Calculated properties

Crystal  Case  Functional  Remark  Infrared intensity (per cell, field normal to the surface) [km/mol]
hydroxylated (101) face of α-cristobalite SiO2 with 4.9 OH nm⁻² present as single silanols  band of the Si-O stretch of OH bonded to Si (mixed with the motion of the slab's own bonds; 2 modes per cell) at the reacting site before the step O-HfCl3* + NH3 → O-HfCl2(NH2)* + HCl (earlier: HfCl4 binds at O-H and loses Cl as HCl), cell covering 1.6 square nanometres  rev-vdW-DF2  not checked against measurements  2.4